Computed values

r2SCAN predicts that PtLiAgSb (F-43m) has a density of electronic states g(E) within roughly 0.2 eV on either side of the Fermi level of 0.279 states/eV per atom and an avg. Fermi velocity v_F of 8.780 10⁵ m/s.
optB88-vdW predicts that NbCdI4 (C2/m) (with the lattice vectors of VCdI4) has a density of electronic states g(E) within roughly 0.2 eV on either side of the Fermi level of 1.075 states/eV per atom.
mBEEF gives MgSn5 (P-6m2) a density of electronic states g(E) within roughly 0.2 eV on either side of the Fermi level of 0.490 states/eV per atom.
r2SCAN+SOC predicts that L12 ZrAl3 (Pm-3m) has a density of electronic states g(E) within roughly 0.2 eV on either side of the Fermi level of 0.435 states/eV per atom and an avg. Fermi velocity v_F of 7.428 10⁵ m/s.
HSE06 gives Ta2AlC (R3m) (on the lattice of V2AlC) a density of electronic states g(E) within roughly 0.2 eV on either side of the Fermi level of 0.200 states/eV per atom and an avg. Fermi velocity v_F of 8.145 10⁵ m/s.
LDA gives MgAl8 (I4/mmm) (remark: doubtful) a density of electronic states g(E) within roughly 0.2 eV on either side of the Fermi level of 0.354 states/eV per atom.
LDA (VWN) predicts that ordered GeS1.5Te0.5 (P3m1) has a density of electronic states g(E) within roughly 0.2 eV on either side of the Fermi level of 0.367 states/eV per atom.
r2SCAN predicts that HfTi2GaB (P4/mmm) has a density of electronic states g(E) within roughly 0.2 eV on either side of the Fermi level of 0.575 states/eV per atom.
HSE06 predicts that marcasite-type RuN2 (pressurized to 3 GPa) has a density of electronic states g(E) within roughly 0.2 eV on either side of the Fermi level of 0.231 states/eV per atom.
TM predicts that MgRh2In (Fm-3m) has a density of electronic states g(E) within roughly 0.2 eV on either side of the Fermi level of 0.332 states/eV per atom.
r2SCAN gives ScPt2Pb (Fm-3m) a density of electronic states g(E) within roughly 0.2 eV on either side of the Fermi level of 0.472 states/eV per atom and an avg. Fermi velocity v_F of 7.270 10⁵ m/s.
HSE06 predicts that Ba2PtAl2 (R-3m) has a density of electronic states g(E) within roughly 0.2 eV on either side of the Fermi level of 0.975 states/eV per atom, a C11 of 92.26 GPa, a C12 of 35.60 GPa, a C13 of 2.02 GPa, a C33 of 33.25 GPa and a C44 of -7.99 GPa.
HSE06 gives AgCu2AuSn2 (I4mm) (+1.8% shear, axes [110] and [001]) a density of electronic states g(E) within roughly 0.2 eV on either side of the Fermi level of 0.274 states/eV per atom, a strain energy of 0.168 meV atom⁻¹ and a tangential stress of 0.206 GPa.
optB86b-vdW gives Au3In2Sn (R32) a density of electronic states g(E) within roughly 0.2 eV on either side of the Fermi level of 0.393 states/eV per atom.
LDA predicts that GeNb3C3Sn (Pmm2) has a density of electronic states g(E) within roughly 0.2 eV on either side of the Fermi level of 0.508 states/eV per atom.
LDA predicts that HfRhCuSi2 (I-4m2) has a density of electronic states g(E) within roughly 0.2 eV on either side of the Fermi level of 0.446 states/eV per atom.